Simulation summary

## low-cristobalite SiO2(101) carrying 4.9 single silanol (≡Si–OH) sites per nm², etch step (*O)3Sn(OH) + HF(g) + H2O(g) → (*O)3SnF + H2O(g) + H2O(g) (HF replacing OH, with H2O as the proton's relay; Sn in place of the reacting Si atom), 1.63 nm² cell
HSE06-D3(BJ)//r2SCAN+rVV10 results
remark: r2SCAN+rVV10 missed its lab check on barriers; a barrierless path may exist; a higher saddle may lie on the way; a lower adsorbed state, with the proton already passed, may exist; the saddle covers only a later part of the step
activation energy from the adsorbed state: 0.24 eV
overall activation barrier including desorption (largest uphill energy difference from any state to a later one): 1.41 eV

## Si(001)-(2×1):H surface, apart from the reacting sites, reaction Cl* + H* → HCl(g) (recombinative desorption) at neighbouring atoms of two dimers in one row (Si-Cl and Ge-H), 2.36 nm² cell
r2SCAN+rVV10 results
remark: this method missed its lab check on barriers; a lower path may exist; a spin crossing wasn't calculated; no saddle was found
forward reaction barrier, Ea,fwd: 2.86 eV